DFT results

r2SCAN on HSE06 geometries run on β-trisilicon tetranitride, scandium on the silicon site (Sc(Si)), charge 0, spin 1/2, about Cs symmetry, nucleus: N with 3 Si at 1.75 to 1.77 Å, 2.83 Å from the atom with the most spin, mean of 2 alike finished: quadrupole coupling eQVzz/h of ¹⁴N = -1.23 MHz, net spin on the atom (in its Voronoi cell) = 0.112 electrons
r2SCAN on HSE06 geometries run on hexagonal gallium(III) nitride, tantalum on the gallium site (Ta(Ga)), charge +1, spin 1/2, about Cs symmetry, nucleus: N with 3 Ga at 1.98 Å and 1 Ta at 2.05 Å, 2.05 Å from the atom with the most spin finished: quadrupole coupling eQVzz/h of ¹⁴N = -0.96 MHz, net spin on the atom (in its Voronoi cell) = 0.048 electrons
r2SCAN on HSE06 geometries run on wurtzite aluminium nitride, magnesium–yttrium complex (Mg(Al)–Y(Al)), charge 0, spin 1/2, about Cs symmetry, nucleus: N with 3 Al at 1.84 to 1.86 Å and 1 Mg at 1.98 Å, 3.09 Å from the atom with the most spin, mean of 2 alike finished: quadrupole coupling eQVzz/h of ¹⁴N = -0.45 MHz, net spin on the atom (in its Voronoi cell) = 0.042 electrons
r2SCAN on HSE06 geometries run on h-BN [P63/mmc], N on B's site, at the measured lattice, charge -1, spin 1/2, about Cs symmetry, nucleus: N with 2 B at 1.38 Å, 2.19 Å from the atom with the most spin (remark: a lower, rearranged state exists; the sign means little, as η is near 1) finished: quadrupole coupling eQVzz/h of ¹⁴N = -1.97 MHz